Simulation summary

[r2SCAN meta-GGA] ScMg15 [P-6m2]: spectral width of the indefinite-permittivity range = 0.00 eV, mean interband ε″ (800–2500 nm) = 83
[r2SCAN meta-GGA] CaPd4As2 [P42/mnm]: spectral width of the indefinite-permittivity range = 0.00 eV, mean interband ε″ (800–2500 nm) = 48
[r2SCAN meta-GGA] rhombohedral MoPd3 [No. 166]: spectral width of the indefinite-permittivity range = 0.00 eV, mean interband ε″ (800–2500 nm) = 55
[r2SCAN meta-GGA] tetragonal SrRhPdSn2 [No. 129]: spectral width of the indefinite-permittivity range = 0.00 eV, mean interband ε″ (800–2500 nm) = 38